| compound | space group | system | theory | d<sub>min</sub>(Co–N), q = 0 [Å] | Co off-site displacement, q = 0 [Å] | d<sub>min</sub>(Co–N), q = -1 [Å] | Co off-site displacement, q = -1 [Å] | d<sub>min</sub>(Co–N), q = -2 [Å] | Co off-site displacement, q = -2 [Å] |
|---|---|---|---|---|---|---|---|---|---|
| Al<sub>7</sub>BN<sub>8</sub> | Cm | substitutional cobalt on the boron site, chemically ordered alloy | r2SCAN | 1.95 | 0.08 | 2.02 | 0.07 | 2.09 | 0.16 |